Computed values

1. Sc7NiCl12 in R-3: r2SCAN+rVV10 largest spin moment on one atom 0.531 μB
2. CrRu3 in P63/mmc: PBEsol volume 13 Å³ per atom
3. Cu4ZrS4 in I-42m: MACE-MPA-0 (machine-learned potential) elastic constant C44 33.88 GPa, Poisson's ratio (Hill average) 0.280, longitudinal speed of sound in a polycrystal 4.992 km/s, transverse speed of sound in a polycrystal 2.761 km/s, elastic Debye temperature 345.1 K
4. PuTa2Rh9 in P-3m1: WC magnetic moment 0.3 μB per atom
5. Mg3Sn5O8 in Cmm2: r2SCAN+rVV10 (remark: doubtful: it includes the strain energy of another functional's geometry) formation energy -1.8 eV per atom
6. BaVRuO6 in P312: PBEsol (remark: not the ground state) formation energy -2.0 eV per atom
7. CdOsF6 in R-3, neutral Cd-site vacancy, 32-atom cell: r2SCAN+rVV10 (remark: doubtful: differences from other cells or methods may come from unequal k-meshes, smearings or other settings) largest spin moment on one atom 1.438 μB
8. CoIn2Cu2 in Fmmm: PBEsol theoretical band gap 0.0 eV
9. MoN in P3m1, Re at the Mo position, 1 in 18: r2SCAN+SOC substitution energy 2.1 eV
10. Zr4C2TeSe in P-6m2, (11-20) surface, 8.7 Å film: LDA (remark: doubtful: it includes the strain energy of another functional's geometry) surface energy 2.1 J/m²
11. SrBiBS4 in P-1, neutral S-on-Bi antisite, 28-atom cell, from the pure elements: vdW-DF-cx (remark: doubtful: it includes the strain energy of another functional's geometry) formation energy 1.8 eV
12. Sc2Zn2O5 in R3m, Pb substituting for Sc (5-fold site), 1 in 8: PBEsol (remark: doubtful) net spin moment of the cell 0.125 μB, largest spin moment on one atom 0.022 μB
13. PtAu in P63/mmc, (10-10) surface, 12.1 Å film: PBEsol theoretical band gap 0.0 eV; vs experiment: bulk Au0.5Pt0.5 (alloy): band gap 0 eV (metallic, no gap)
14. SrAl2As2 in P63/mmc, neutral Al-site vacancy, 40-atom cell: r2SCAN largest spin moment on one atom 0.033 μB
15. Hf2CSb in P63/mmc, neutral Hf-on-Sb antisite, 32-atom cell: PBEsol density of states within about 0.4 eV of the Fermi level 0.515 states/eV per atom
16. Ti2MoC3(001) surface in Pnma, 9.1 Å film: PET-OMat-S (machine-learned potential) surface energy 3.1 J/m²
17. CdMn2Br6 in C2/m, two-dimensional crystal, 2 layers: r2SCAN+rVV10 mean distance to the nearest neighbour 2.699 Å, height between the outermost atoms 9.453 Å, mean spacing of the layers 6.311 Å
18. Mg6Ir2Ag(0001) surface in P-3m1, 8.5 Å film: optB86b-vdW density of states within about 0.2 eV of the Fermi level 0.372 states/eV per atom
19. Ti4AuGa3 in P4/mmm, Ge at the Ga position (site 2 of 2), 1 in 12: PBEsol density of states within about 0.4 eV of the Fermi level 0.771 states/eV per atom
20. MgV4O10 in Amm2, Cr at the vanadium position (8-fold site), 12.5% Cr: PBEsol density of states within about 0.4 eV of the Fermi level 0.248 states/eV per atom, spin polarisation near the Fermi level 58.92 %, net spin moment of the cell 4.849 μB, largest spin moment on one atom 0.827 μB
21. TaRh2(001) surface in Cmcm, 9.7 Å film: r2SCAN surface energy 2.7 J/m²
22. Sn5Ge7 in P-4m2, In at the Ge position (site 4 of 4), 1 in 14: PET-OMAD-S (machine-learned potential) substitution energy 0.4 eV
23. MgVO3(110) surface in Cmcm, 9.3 Å film: HSE06 mean distance to the nearest neighbour 1.772 Å, distance between the film's outermost nuclei 7.972 Å, shortest distance between two atoms 1.631 Å
24. Rb2LiVS4(010) surface in Fddd, 6.5 Å film: PBEsol electron affinity 3.4 eV